Simulation summary

Calculations on the gas-phase dissociative ionization e⁻ + TiF(NMe2) → Ti(NMe2)⁺ + F + 2 e⁻ with CCSD(T)//ωB97X-D3(BJ) (remark: not checked against measurements) yield a thermodynamic threshold (T = 0 K) of 12.59 eV.

Calculations on the removal of one surface atom as AlF3(g) on initially clean (0001) facet of α-phase Al2O3 with HF adsorbed to a surface density of 10.2 × 10¹⁴ molecules/cm² (cell area 1.37 nm²) with HSE06//r²SCAN+rVV10 (remark: not checked against measurements; a rebuilt layer, which a real surface needn't reach; an upper bound) yield a lowest removal energy found among the sites, with any ligands supplied by the surface of 2.92 eV.

Calculations on NO* + * → N* + O* on Al-terminated RuAl(100), with * a surface site with r²SCAN+rVV10//rev-vdW-DF2 (remark: not checked against measurements) yield an energy change of the surface reaction, each species adsorbed on its own of -1.76 eV.

Calculations on the gas-phase reaction [SrMe2]2 → 2 SrMe2 with a collision-limit estimate on r²SCAN-D4//PBE0-D3(BJ) (remark: not checked against measurements) yield a common logarithm of an upper bound on the high-pressure-limit rate constant in s⁻¹ at 200 °C of -6.1, a common logarithm of an upper bound on the high-pressure-limit rate constant in s⁻¹ at 300 °C of -1.8 and a common logarithm of an upper bound on the high-pressure-limit rate constant in s⁻¹ at 400 °C of 1.2.

Calculations on GaN in the flat-layer P6_3/mmc-type hexagonal structure (planarity imposed), with Ca on 25% and Ta on 12.5% of cation sites (σ = 0, single SQS configuration, Ga30Ca12Ta6N48) with HSE06 on r²SCAN+rVV10 geometries (remark: not checked against measurements) yield a VBM relative to wurtzite, aligned at the anions of -0.14 eV and a CBO with respect to the wurtzite phase (anion-aligned, positive if higher than in wurtzite) of -0.10 eV.

Calculations on the etch step (*O)SiF3 + CH2F2(g) → *OCH2F + SiF4(g) (CH2F2 breaking the last Si-O back bond; once the site has reacted with 2 HF) on amorphous SiO2 with 4.1 OH per nm² (at the Si that starts bonded to F at 1.56, F at 1.57, F at 1.57 and O at 1.60 Å, whose 1.60 Å bond breaks, 1.45 nm² cell) with transition-state theory on HSE06-D3(BJ)//r²SCAN+rVV10 (remark: r2SCAN+rVV10 missed its lab check on barriers; one patch of a glass that a learned potential made; one site of one small amorphous model; the surface is metastable, as it has a lower form) yield a log10 of the elementary-step rate per free surface site in s⁻¹ from the gas at p = 1 Torr and T = 25 °C of -31.6, a log10 of the elementary-step rate per free surface site in s⁻¹ from the gas at p = 1 Torr and T = 250 °C of -17.6, a log10 of the elementary-step rate per free surface site in s⁻¹ from the gas at p = 1 Torr and T = 600 °C of -9.8, a log10 of the rate constant in s⁻¹ for passage from the adsorbed state through the TS at 25 °C of -25.1, a log10 of the rate constant in s⁻¹ for passage from the adsorbed state through the TS at 250 °C of -9.5 and a log10 of the rate constant in s⁻¹ for passage from the adsorbed state through the TS at 600 °C of -1.1.

With r²SCAN-D4//ωB97X-D3(BJ), we obtain for the gas-phase dissociative ionization e⁻ + GeH2(SMe2) → GeH2 + Me2S⁺ + 2 e⁻ (remark: not checked against measurements) a thermodynamic threshold (T = 0 K) of 9.54 eV.

With PBEsol ΔSCF on r²SCAN+rVV10 geometries, we obtain for a surface Al atom (bonded to 3 N, and to O of the adsorbate; 0.1 Å below the adsorbate-free surface's top heavy atom) beside intact adsorbed acetylacetone (enol) on clean AlN(10-10) (adsorbate coverage of 1.08 per nm²) (remark: its lab check passed, but had no case like this; at best metastable, as a reacted form is lower) an Al 2p3/2 CLS relative to the substrate component of 0.52 eV.

Calculations on a surface Ga atom (bonded to 4 O, and to N of the adsorbate; 1.7 Å below the adsorbate-free surface's top heavy atom) beside intact adsorbed HfCp(NMe2)3 on pristine surface of amorphous InGaZnO4 (adsorbate coverage of 0.86 per nm²) with r²SCAN on r²SCAN+rVV10 geometries (remark: one small patch, and a learned potential made the glass) yield a ground-state Bader charge of Ga of 1.84 e and a net Bader charge of the core-ionized gallium atom, core-hole charge included of 2.19 e.

Calculations on gaseous AlCl2(NMe2) with PBE0-D3(BJ) yield a permanent dipole moment of 2.26 D, an E_HOMO of -6.86 eV, a computed E_LUMO − E_HOMO of 6.00 eV, a ZPE of 225.8 kJ/mol, an absolute entropy at 298 K (standard state) of 379 J/(mol K) and a harmonic wavenumber of the most intense infrared absorption of 611 cm⁻¹.

Calculations on CH3C(CH)OH adsorbed on the Si-terminated CoSi2(111) surface with rev-vdW-DF2 yield a minimum adsorbate–surface C–Si distance of 1.86 Å, a minimum adsorbate–surface C–Co distance of 2.20 Å, a longest C-H bond length in the adsorbate of 1.10 Å, a maximum C-C bond length within the adsorbate of 1.49 Å, a d_C–O of the adsorbed species of 1.33 Å and a d_O–H of the adsorbed species of 1.00 Å.

Calculations on B on Ga's site next to interstitial H in wurtzite GaN [P63mc] (charge +1, Cs symmetry, local vibrational mode: the 8th highest of 13, mostly of atoms other than the defect's H and B, in a phonon gap) with r2SCAN yield a fractional contribution to the kinetic energy of the mode from one nitrogen atom located 1.01 Å from the defect hydrogen of 0.45, a fraction of the mode's kinetic energy on an N atom 1.52 Å from the defect's B (larger fraction of 2 such atoms) of 0.21, a fraction of the mode's kinetic energy on an N atom 1.52 Å from the defect's B (smaller fraction of 2 such atoms) of 0.05, a KE(defect B)/KE(mode) of 0.03 and a KE(defect H)/KE(mode) of 0.03.